formula	method	remark	result
PdSi contact to ZnO (101̄0)	r2SCAN	-	interfacial energy σ -0.24 J m⁻²
BaTiO₃ (100) (P4mm) grown on ZnS (110) (F4̄3m)	r2SCAN+rVV10	-	d_min (film–substrate) 2.04 angstrom
SrZrO₃ (100) (Pm3̄m) on top of ZnGa₂O₄ (100) (Fd3̄m)	r2SCAN+rVV10 with HSE06 band edges	-	valence band offset of the film with respect to the substrate 1.64 eV; conduction band offset of the film with respect to the substrate 2.07 eV
CaZrO₃ (010) (Pnma) grown on PbTiO₃ (100) (Pm3̄m)	r2SCAN+rVV10	-	ideal work of separation (W_sep) 3.04 J m⁻²; d_min (film–substrate) 1.92 angstrom; potential step due to the interface dipole -1.81 eV
La₅Si₃ contact to Si (111), with Al segregation	r2SCAN	-	interfacial energy σ -0.04 J m⁻²
NiSi₂ contact to In₂AsP (001)	r2SCAN	-	interfacial energy σ 0.99 J m⁻²
MgO (100) (Fm3̄m) grown on Ti (101̄0) (P6₃/mmc)	r2SCAN+rVV10	this method missed its lab check	static εzz of the film (z along the normal) 9.83
junction between Pb₀.₅Sr₀.₅TiO₃ and KNbO₃, (001) orientation, at the in-plane lattice constant of PrScO₃	a dielectric-dependent hybrid+SOC	-	valence band offset of the first layer with respect to the second layer 0.732 eV; calculated band gap Eg of the first layer 2.640 eV; calculated band gap Eg of the second layer 2.821 eV
crystalline Nb3Re on amorphous HfO2	r2SCAN	a learned potential made the glass	vacuum WF of the gate electrode with the dielectric removed 4.478 eV; work of adhesion Wad for rigid separation 3.132 J m⁻²
epitaxial Sr₀.₂₅Ba₀.₇₅O grown on Si (100), with 6 added O atoms	r2SCAN+rVV10	an idealized interface; not checked against measurements	high-frequency (clamped-ion) inverse interface capacitance 11.7 m²/F; extra SiO₂-equivalent thickness with electronic screening only 4.0 angstrom
TiCr₂ contact to β-Ga₂O₃ (2̄01)	r2SCAN	-	interfacial energy σ -2.20 J m⁻²
crystalline MoNb/a-HfO₂	r2SCAN with HSE06 band edges	a learned potential made the glass; doubtful	Schottky barrier to the valence band 3.911 eV